Compound & Symmetry & System & Functional & Remark & Result \\
\hline
Zr5Ru & P4/mmm & (110) surface, 9.2 Å film & r2SCAN+D3(BJ) & - & electronic DOS in a window of about ±0.2 eV centered on the Fermi energy 1.116 states/eV per atom \\
YB & No. 63 & - & HISS & - & electronic DOS in a window of about ±0.2 eV centered on the Fermi energy 0.482 states/eV per atom; Fermi velocity averaged over the Fermi surface 5.173 10⁵ m/s \\
Zr4Ru & I4/m & (100) surface, 11.7 Å film & DFT (PBEsol) & - & electronic DOS in a window of about ±0.2 eV centered on the Fermi energy 1.254 states/eV per atom \\
SmNi2Si2 (100) & I4/mmm & d_slab = 4.0 Å & DFT (PBEsol) & - & electronic DOS in a window of about ±0.2 eV centered on the Fermi energy 2.509 states/eV per atom; spin polarization near E$_{F}$ 67.12 %; maximum spin magnetic moment on a single atom 5.566 μ_B \\
Co$_{2}$Te$_{2}$ClBr & No. 25 & sheet, 2 layers thick & rVV10 & - & electronic DOS in a window of about ±0.2 eV centered on the Fermi energy 0.453 states/eV per atom; maximum spin magnetic moment on a single atom 0.235 μ_B \\
TaNbGe$_{4}$ (100) & No. 12 & film 8.5 angstroms in thickness & HSE06 hybrid DFT & - & electronic DOS in a window of about ±0.2 eV centered on the Fermi energy 0.350 states/eV per atom \\
RhPdAs & P4/nmm & (100) surface, 5.8 Å film & DFT (PBEsol) & - & electronic DOS in a window of about ±0.2 eV centered on the Fermi energy 0.584 states/eV per atom \\
Ba2PtNi & R3m & (11-20) surface, 4.3 Å film & optPBE-vdW & - & electronic DOS in a window of about ±0.2 eV centered on the Fermi energy 1.216 states/eV per atom; maximum spin magnetic moment on a single atom 0.004 μ_B \\
Nb$_{3}$W$_{2}$Mo$_{4}$ (10$\bar{1}$0) & No. 164 & film 11.7 angstroms in thickness & DFT (PBEsol) & doubtful & electronic DOS in a window of about ±0.2 eV centered on the Fermi energy 0.744 states/eV per atom \\
BaMgAu$_{2}$ & No. 166 & - & BEEF-vdW & - & electronic DOS in a window of about ±0.2 eV centered on the Fermi energy 0.490 states/eV per atom; Fermi velocity averaged over the Fermi surface 6.201 10⁵ m/s \\
Mn2TiS4 & C2/m & - & BEEF-vdW & - & electronic DOS in a window of about ±0.2 eV centered on the Fermi energy 0.641 states/eV per atom; spin polarization near E$_{F}$ -6.39 %; maximum spin magnetic moment on a single atom 2.590 μ_B \\
Ag$_{6}$Al & - & (101) film, approximately 9 Å thick, {771} in cubic notation & DFT (PBEsol) & doubtful & electronic DOS in a window of about ±0.2 eV centered on the Fermi energy 0.311 states/eV per atom \\